Compound	Case	Theory	Remark	ΔE_vac relative to the adsorbate-free surface [eV]
bare hexagonal La2O3(0001)	intact adsorbed SiMe3(NMe2), coverage 0.83 per nm²	r2SCAN on r2SCAN+rVV10 geometries	-	-0.44
clean monoclinic HfO2(001) surface	intact adsorbed Si2Cl6, coverage 0.95 × 10¹⁴ cm⁻²	r2SCAN on r2SCAN+rVV10 geometries	the surface is metastable, as it has a lower form; at best metastable, as a reacted form is lower	0.59
β-Si3N4 (10-10) with surface densities of 4.5 nm⁻² for NH2 and 4.5 nm⁻² for NH	intact adsorbed AlMe3, coverage 0.76 × 10¹⁴ cm⁻²	r2SCAN on r2SCAN+rVV10 geometries	-	0.65
amorphous SiO2 with 4.1 F atoms/nm²	intact adsorbed HfCp(NMe2)3, coverage 0.69 × 10¹⁴ cm⁻²	r2SCAN on r2SCAN+rVV10 geometries	one small patch, and a learned potential made the glass; the surface is metastable, as it has a lower form	-0.98